Computed values

* Nb6GaAl (Pm-3): DFT-PBEsol mass density 8.059 g/cc, ⟨d_NN⟩ 2.616 Å, cell parameter a 5.127 Å, ⟨d⟩ from the Nb site to its 14 NNs 2.979 Å